Simulation summary

At the r2SCAN level, AlNbC2 (P-6m2, #187) shows a bulk elastic modulus of 228 GPa.
At the PET-MAD-S 1.6 (machine-learned potential) level, W2RuAl5 (P4/mmm) shows a bulk elastic modulus of 165 GPa.